Simulation summary

Compound; Space group; Theory; Formation energy [eV per atom]
trigonal Cd4HgS5; #156; PET-OMAD-S (machine-learned potential); -0.54
orthorhombic Pb2ScNbO6; #38; DFT-PBEsol; -2.37
hexagonal NbS; #187; MACE-MPA-0 (machine-learned potential); -1.00
tetragonal Sr2HfRuO6; #123; DFT (r2SCAN); -2.81